Computed values

At the transition-state theory on r²SCAN+rVV10 (no better than guessing on published processes) level, the initial uptake of MoCl5 after the inhibitor bis(dimethylamino)dimethylsilane (100 Pa; a full layer wherever it stays) on bare Mo(110) as against amorphous SiO2 with 4.1 × 10¹⁴ OH/cm² (precursor partial pressure 10 Pa) (remark: this method missed its lab check on sticking probabilities; first steps on ideal surfaces, not a film's selectivity; one patch of a glass that a learned potential made; the slab has a lower form; this approach missed its lab check on selectivity; uptake on Mo(110) is rough) shows a log10 of the relative uptake rate on Mo(110) versus SiO2 at 250 °C of 6.8.